| Formula | Symmetry | Method | Result |
|---|---|---|---|
| Au₂B₂SSe₃ | C2, no. 5 | r2SCAN | volume per atom 18.1 Å³ per atom |
| C₆Cs₂FeLiN₆ | Fm-3m, no. 225 | HSE06 | calculated smallest valence-to-conduction band separation at the same k-point 3.10 eV |
| Cs2Ce4Cu4S9 | C2/m | r2SCAN | shortest Cu–S distance 2.27 Å; shortest Ce–S distance 2.80 Å; shortest Cs–S distance 3.44 Å |
| NaNiSe₃U | Cmcm, no. 63 | r2SCAN | shortest Ni–Se distance 2.39 Å; shortest U–Se distance 2.83 Å; shortest Na–Se distance 3.10 Å |
| Co₂Hf₃Mn | P4/mmm, no. 123 | r2SCAN + spin-orbit coupling | MCA constant 0.26 MJ/m³; magnetocrystalline energy 0.076 meV per magnetic atom; net spin magnetization 0.16 T |
| Cs2KAg3As2 | R-3m | r2SCAN+rVV10 | electron effective mass m* 0.45 m_e |
| Cr₂Te₄Zr | C2/m, no. 12 | r2SCAN+rVV10 | elastic stiffness C46 4.1 GPa |
| MnPt4 | I4/m | r2SCAN | resistivity × MFP, worst axis 16.0 ×10⁻¹⁶ Ω m² |